fluorite-type Al2Cu, at p = 10 GPa by PET-OMat-S (machine-learned potential) (remark: without LO-TO splitting) => highest phonon wavenumber at q = 0 (without LO–TO splitting) 323 cm-1
AlB3N2P2 (Cm) by rev-vdW-DF2 => ΔH_f -0.5 eV per atom
LiSbS2 (P4/mmm) by r2SCAN+D3(BJ) (remark: doubtful: it includes the strain energy of another functional's geometry) => ΔH_f -0.8 eV per atom
Rb4GaNbF12 (P-3m1), on the lattice of Rb4GaVF12 by DFT (r2SCAN) => theoretical lowest direct bandgap 3.747 eV
B1 MgO by GW (G0W0 from PBE) => theoretical lowest direct bandgap 6.850 eV; vs observed: band gap = 7.8 eV (magnesia)
hcp Mg (P6_3/mmc) by MACE-MPA-0 (machine-learned potential) => incompressibility 38 GPa; vs observed: bulk modulus = 35.4 GPa (isothermal)
TaSSe (P-3m1), P-3m1 ordering, 25% unlike pairs by DFT (PBE) (remark: doubtful) => D(E) averaged from about 0.4 eV below to about 0.4 eV above E_F 0.641 states/eV per atom
TiSiO4 (F-43m) by DFT (PBE) (remark: doubtful) => hole effective mass m_h* harmonically averaged over directions 1.661 m_e